Computed values

DFT (PBEsol) predicts that NbAlF3 [Pm-3m] (on the lattice of NbGaF3) has a calculated band gap of 0.00 eV. DFT (PBEsol) predicts that HgPbTe$_{2}$ [C2, #5] has a calculated band gap of 0.00 eV. PBEsol+DMFT gives AlFeNaH$_{6}$ [P312, #149] (-0.75% biaxial strain in the (0001) plane) a calculated band gap of 1.26 eV. hybrid DFT (HSE06) predicts that Mn$_{5}$VTa$_{4}$ [P4/mmm, #123] has a calculated band gap of 0.00 eV. evGW0@r2SCAN gives SiGe5O12 [Cm] (at 4.5 GPa) a calculated band gap of 7.01 eV. MN12-SX gives RaPtCl6 [R-3m] (-0.75% biaxial strain in the (0001) plane) a calculated band gap of 3.27 eV. LAK gives TiLaSbO$_{6}$ [P312, #149] a calculated band gap of 3.64 eV. hybrid DFT (HSE06) gives InBi [P4/nmm] (+2% uniaxial strain along [110]) a calculated band gap of 0.00 eV.